DFT results

the gas-phase reaction Lu(NEtMe)3 → Lu(NHMe)(NEtMe)2 + C2H4 by ωB97M(2)//PBE0-D3(BJ) (remark: not checked against measurements) → reaction enthalpy at 298 K 88.0 kJ/mol
Ni(iPr-amd) adsorbed on Ni-terminated δ-Ni2Si(100) (axes b < a < c), iPr-amd: N,N'-diisopropylacetamidinate by rev-vdW-DF2 (remark: this method missed its lab check) → energy of formation from Ni(s), CH4(g), NH3(g) and H2(g) 4.98 eV
single Ti atom on unsupported graphene with one V_C point defect by r2SCAN+rVV10 (remark: this method missed its lab check) → binding energy at the global-minimum site with respect to the free atom, positive if bound 7.64 eV, ETS − E_free atom for penetration through the sheet -3.86 eV, ΔE at the most stable site vs. bulk Ti -2.76 eV, transition-state energy for passing through the sheet, relative to bulk Ti 1.01 eV, most favourable site energy, adatom on the perfect sheet taken as zero -6.14 eV, energy at the through-sheet saddle point with respect to an adatom on the defect-free sheet -2.36 eV
SiFN(CH3)2* → N(CH3)2* + SiF* on Si-terminated C54-TiSi2(111) by harmonic transition-state theory on rev-vdW-DF2 (remark: this method missed its lab check on barriers; a lower minimum than the products' lies just after the saddle) → log10 of the reverse rate constant in s⁻¹ at 300 °C, per site at unit coverages 9.8
dissociative electron ionisation of an isolated Fe(NO)2 molecule into Fe(NO)⁺, neutral NO and 2 outgoing electrons by r2SCAN-D4//ωB97X-D3(BJ) (remark: not checked against measurements) → thermodynamic threshold energy at 0 K 9.99 eV
Si-N hydrolysis reaction, assisted by H2PO4⁻, in aqueous etching of silicon nitride (modeled as a Si(NH2)2F-NHSiH3 cluster), 3 extra explicit H2O, [etchant] = 1 M, associative pathway by ωB97M-V/SMD//B3LYP-D4 (remark: this method missed its lab check) → electronic energy of the sixth intermediate relative to the separated reactants (adduct) -112.1 kJ/mol, electronic energy of the seventh transition state relative to the separated reactants (H transfer) -110.5 kJ/mol, electronic energy of the seventh intermediate relative to the separated reactants (adduct) -136.5 kJ/mol, electronic energy of the eighth transition state relative to the separated reactants (Si-N breaks) -102.2 kJ/mol, electronic energy ΔE of the product complex referenced to the free reactants -134.6 kJ/mol
MoSi2 (I4/mmm), (112) surface, outer planes as cut: Mo/Si/Si/Mo at depths of 0.0/0.6/1.3/2.0 Å, axes: 3.2 × 3.2 × 7.9 Å by optB88-vdW//rev-vdW-DF2 (remark: not checked against measurements) → surface energy σ (at mid-range chemical potentials) 2.99 J m-2
gaseous Co(CO)(NO)(N2), name: carbonyl(dinitrogen)(nitrosyl)cobalt by r2SCAN-D4//ωB97X-D3(BJ) (remark: not checked against measurements; the double hybrid and the other functionals disagree) → electron affinity E(optimized neutral) − E(optimized anion) 1.88 eV, anion vertical electron detachment energy (VEDE) 1.96 eV